Computed values

| Compound | Symmetry | Functional | Theoretical band gap [eV] |
|---|---|---|---|
| Cu2MgGeSe4 | No. 121 | B3PW91 | 1.5 |